Computed values

formula, system, functional, remark, result
gaseous Fe(CO)3(PF3), name: tricarbonyl(trifluorophosphine)iron, ωB97M-V//ωB97X-D3(BJ), not checked against measurements, E(neutral) − E(anion) at the anion's equilibrium geometry 2.98 eV
gaseous MnMe(CO)3, name: tricarbonyl(methyl)manganese, CCSD(T)//ωB97X-D3(BJ), not checked against measurements; spin-contaminated, E(neutral) − E(anion) at the anion's equilibrium geometry 2.00 eV
gaseous MnCp(CO)2(OH2), name: aquadicarbonyl(cyclopentadienyl)manganese, B2GP-PLYP-D3(BJ)//ωB97X-D3(BJ), not checked against measurements; spin-contaminated; an electronic state is unsure, negative-ion vertical detachment energy (ion made up of loosely held fragments) 1.97 eV
gaseous Co(CO)(NO)(NCMe), name: (acetonitrile)(carbonyl)(nitrosyl)cobalt, B2GP-PLYP-D3(BJ)//ωB97X-D3(BJ), not checked against measurements; an electronic state is unsure, vertical photodetachment energy of the anion in its rearranged form 2.05 eV